ε-NTa (P6̄2m), (101̄0) surface, 16.5 Å film; RPBE; E_vac − EF: 4.26 eV; vs measured: NTa (phase not stated): work function = 4.3 eV (film, approximate, gate metal)
As₅Ga₂In₃ (R3m), (112̄0) surface, 8.4 Å film; DFT-PBEsol; specific surface energy: 0.53 J m-2